Calculated properties

RaHI (P4/nmm, No. 129); DFT-r2SCAN; ε_∞ (r2SCAN): 4.08
YCuTe2 (yttrium copper telluride) (P3m1, No. 156); r²SCAN+rVV10; ρ_calc: 6.10 g/cc; decomposition energy (negative if stable): 29 meV atom⁻¹; cohesive energy: 4.42 eV per atom
CaMg2As2 (calcium magnesium arsenide) (P-3m1, No. 164); a calculation of effective masses (r²SCAN on HSE06's structure, without spin-orbit coupling); lowest hole effective mass in any crystal direction: 0.19 m0; hole effective mass in the heaviest direction: 1.03 m0; energy separation to the next band at the valence band maximum: 0.16 eV; smallest splitting between the lowest and next conduction bands near the conduction band minimum: 1.10 eV; smallest energy separation to the next band among states near the valence band maximum: 0.08 eV
NaZrCl4 (sodium zirconium chloride) (P2/m, No. 10); HSE06+D3; theoretical band gap E_g: 1.58 eV